First-principles data

r2SCAN+U gives NiIrF6 (P-31c) a square root of the per-axis mean-square displacement (MSD) of Ni at 0 K of 0.041 Å, a square root of the per-axis mean-square displacement (MSD) of Ir at 0 K of 0.029 Å and a square root of the per-axis mean-square displacement (MSD) of F at 0 K of 0.061 Å.